DFT results

[strained cells' levels (r²SCAN, without spin-orbit coupling)] ZnAl2GeN4 (Pmn2_1), temperature: 300, bands: hse06, carriers: electrons, doping: 19: electron DP constant = 6.2 eV
[strained cells' levels (r²SCAN, without spin-orbit coupling)] In4Te3 (Pnnm): electron DP constant = 2.9 eV
[strained cells' levels (r²SCAN, without spin-orbit coupling)] Na2ZrS3 (C2/m): electron DP constant = 2.5 eV
[strained cells' levels (r²SCAN, without spin-orbit coupling)] Bi3InTe6 (R3m): electron DP constant = 2.2 eV